NbHfN2 (space group #187), C-for-N substitution (next to 3 Hf and 3 Nb), 1 in 24; r2SCAN; density of states within about 0.4 eV of the Fermi level: 0.277 states/eV per atom
W2Ta5 (space group #166); PBEsol; density of states within about 0.2 eV of the Fermi level: 0.967 states/eV per atom; shear modulus (Hill average): 81.35 GPa; Young's modulus (Hill average): 218.9 GPa; elastic constant C11: 340.5 GPa; elastic constant C12: 183.4 GPa; elastic constant C13: 175.4 GPa